[r2SCAN (our DFT code, four layers)] oxygen on a monolayer of Tc on Pd(111) at -3% strain: O adsorption energy at 1/4 ML = -3.71 eV, upright O vibration at 1/4 ML = 512 cm⁻¹
[the mean of r2SCAN and BEEF-vdW] oxygen on the (0001) face of rhenium with a layer of iridium just beneath the top atomic layer: O adsorption energy at 1/4 ML = -3.57 eV, change in work function at 1/4 ML = -0.10 eV, energy of swapping the top two layers under oxygen = 0.57 eV/atom
[the mean of r2SCAN and BEEF-vdW] O on Ni/Ni/Co(0001) (ε = +1.5%): O adsorption energy at 1/4 ML = -2.52 eV, change in work function at 1/4 ML = 0.74 eV, energy of swapping the top two layers under oxygen = 0.00 eV/atom
[r2SCAN (VASP, free layers: 2, k points: 12, layers: 4)] oxygen on Ru(0001) at +2% strain: O adsorption energy at 1/4 ML = -3.18 eV, O adsorption energy from 1/4 to 1/2 ML = -2.45 eV